Calculated properties

Calculations on Ru$_{4}$Cu(0001) surface (P$\bar{3}$m1, #164) (slab: large) with DFT (r2SCAN) yield a r²SCAN adsorption energy of O of 0.34 eV.

With DFT (r2SCAN), we obtain for NaHoSn$_{2}$Se$_{4}$ (Pbam, #55) (remark: 4f moments left out) a net magnetic moment μ of 0.00 μ_B/atom.

Calculations on Ru$_{2}$AlSi(331) surface (Fm$\bar{3}$m, #225) with DFT (r2SCAN) yield a surface formation energy of 2.52 J m⁻².

With r²SCAN+rVV10, we obtain for triclinic NaMgAl₁₃Te₂₀ (P1) an elastic shear modulus of 16 GPa and an elastic modulus of 38 GPa.

With DFT (r2SCAN), we obtain for KGdRu$_{3}$GeSi$_{2}$ (P4/nmm, #129) an E$_{form}$ of -0.66 eV/atom.

With PET-MAD corrected by r²SCAN, by classical dynamics, we obtain for monoclinic disilver carbonate (element: Ag, temperature: 600, vacancies: 0) (remark: an upper limit) a logarithm of the silver tracer diffusion coefficient D* (or its upper limit) in the pristine crystal at 600 K of -7.95 log₁₀ of cm²/s and a base-10 logarithm of the silver ion conductivity (or its upper limit) in the pristine crystal at 600 K from molecular dynamics using a DFT-corrected interatomic potential of -3.06 S/cm.

Calculations on CsRbCa$_{2}$HfNb$_{2}$O$_{10}$ (P2$_{1}$, #4) with DFT (r2SCAN) yield a net magnetic moment μ of 0.00 μ_B/atom.

With DFT (r2SCAN), we obtain for Cr3RuO6 (C2) a max. atomic moment of 2.35 μ_B, a magnetic polarization J of 0.00 T and a ferromagnetic stabilization energy relative to the lowest competing magnetic order of -54 meV per magnetic atom.